{"formula": "NaAsN₂", "sg": "I-42d", "xc": "r2SCAN+rVV10", "theoretical density [g/cc]": 4.23, "signed distance to the hull of all other phases (positive above) [meV per atom]": 121, "atomization energy per atom [eV atom⁻¹]": 3.60}
{"formula": "Li₃MgBiSe", "sg": "R3m", "xc": "r2SCAN+rVV10", "theoretical density [g/cc]": 4.16, "signed distance to the hull of all other phases (positive above) [meV per atom]": 52, "atomization energy per atom [eV atom⁻¹]": 2.91}
{"formula": "Na₄GaVO₄", "sg": "R-3m", "xc": "r2SCAN+U", "theoretical density [g/cc]": 3.34, "DOS(E_F) [per eV per atom]": 0.10}
{"formula": "MgHgSi₂As₄", "sg": "I-4", "xc": "r2SCAN meta-GGA", "theoretical density [g/cc]": 5.09, "signed distance to the hull of all other phases (positive above) [meV per atom]": 17, "atomization energy per atom [eV atom⁻¹]": 3.11}
{"formula": "Fe2TiAl", "sg": "Fm-3m", "xc": "r2SCAN meta-GGA", "theoretical density [g/cc]": 6.38, "DOS(E_F) [per eV per atom]": 0.78}
{"formula": "rocksalt LaN", "sg": "Fm-3m", "xc": "r2SCAN meta-GGA", "theoretical density [g/cc]": 6.80, "signed distance to the hull of all other phases (positive above) [meV per atom]": 12, "atomization energy per atom [eV atom⁻¹]": 5.88, "experimental value": "density = 6.73 g/cm³, cohesive energy = 289 kcal/mol (six-coordinate structure)"}
{"formula": "AgZnAuSiTe₄", "sg": "I-4", "xc": "r2SCAN meta-GGA", "theoretical density [g/cc]": 6.40, "signed distance to the hull of all other phases (positive above) [meV per atom]": 40, "atomization energy per atom [eV atom⁻¹]": 2.88}
{"formula": "NaCuO", "sg": "Cmme", "xc": "r2SCAN meta-GGA", "theoretical density [g/cc]": 4.22, "signed distance to the hull of all other phases (positive above) [meV per atom]": 62, "atomization energy per atom [eV atom⁻¹]": 3.64}
{"formula": "CdSc₂O₄", "sg": "Fd-3m", "xc": "r2SCAN meta-GGA", "theoretical density [g/cc]": 4.86, "signed distance to the hull of all other phases (positive above) [meV per atom]": 2, "atomization energy per atom [eV atom⁻¹]": 6.04}
{"formula": "BaCu₂O₄", "sg": "Cmmm", "xc": "r2SCAN+rVV10", "theoretical density [g/cc]": 5.09, "signed distance to the hull of all other phases (positive above) [meV per atom]": -59, "atomization energy per atom [eV atom⁻¹]": 4.60}
{"formula": "HgS₂", "sg": "Pa-3", "xc": "r2SCAN meta-GGA", "theoretical density [g/cc]": 6.56, "signed distance to the hull of all other phases (positive above) [meV per atom]": 140, "atomization energy per atom [eV atom⁻¹]": 2.14}
{"formula": "BaY₂(O₂)F₆", "sg": "C2/m", "xc": "r2SCAN+rVV10", "theoretical density [g/cc]": 4.73, "signed distance to the hull of all other phases (positive above) [meV per atom]": 105, "atomization energy per atom [eV atom⁻¹]": 5.86}
{"formula": "La₈Al₂W₁₄O₅₁", "sg": "P-3", "xc": "r2SCAN meta-GGA", "theoretical density [g/cc]": 7.73, "atomization energy per atom [eV atom⁻¹]": 6.68, "DOS(E_F) [per eV per atom]": 0.154}
{"formula": "LaP₃N₆", "sg": "Pa-3", "xc": "r2SCAN meta-GGA", "theoretical density [g/cc]": 4.10, "signed distance to the hull of all other phases (positive above) [meV per atom]": 13, "atomization energy per atom [eV atom⁻¹]": 5.19}
{"formula": "SrPtIr₂O₆", "sg": "Cmmm", "xc": "r2SCAN meta-GGA", "theoretical density [g/cc]": 10.40, "atomization energy per atom [eV atom⁻¹]": 5.18, "DOS(E_F) [per eV per atom]": 0.531}
{"formula": "Mo2CuIn8", "sg": "P4/mmm", "xc": "r2SCAN meta-GGA", "theoretical density [g/cc]": 7.52, "signed distance to the hull of all other phases (positive above) [meV per atom]": 21, "atomization energy per atom [eV atom⁻¹]": 3.16, "DOS(E_F) [per eV per atom]": 0.23}